Calculated properties

Within r2SCAN+rVV10, CsCeAuS3 (P2_1/m, #11) is found to have a cell volume per atom of 28.7 Å³/atom.
Within r2SCAN, TiPd6Hg (P4/mmm, #123) is found to have a cell volume per atom of 15.5 Å³/atom.
Within r2SCAN, YIrSn3 (I4mm, #107) is found to have a cell volume per atom of 24.6 Å³/atom.
Within r2SCAN, Sc4Mg3Ag2 (C2/m, #12) is found to have a cell volume per atom of 21.8 Å³/atom.
Sn4AsSeS2 (P2/m, #10) was studied in r2SCAN+rVV10, where its cell volume per atom equals 24.4 Å³/atom.
Within r2SCAN+rVV10, SrLa2SbN (P4/mmm, #123) is found to have a cell volume per atom of 26.3 Å³/atom.
Li12PuN6 (R-3, #148) was studied in r2SCAN, where its cell volume per atom equals 10.4 Å³/atom.
Rb3NaIr2O9 (P63/mmc) was studied in r2SCAN, where its cell volume per atom equals 15.6 Å³/atom.
CuPtAsSe2 (Cmc2_1, #36) was studied in r2SCAN, where its cell volume per atom equals 19.5 Å³/atom.
C8H5FeNO2 (P2_12_12_1, #19) was studied in r2SCAN+rVV10, where its cell volume per atom equals 11.1 Å³/atom.
Within r2SCAN, LaPdSi3 (I4mm) is found to have a cell volume per atom of 18.4 Å³/atom.
Within r2SCAN+rVV10, C26H24Br2CoN4O8 (P-1, #2) is found to have a cell volume per atom of 10.3 Å³/atom.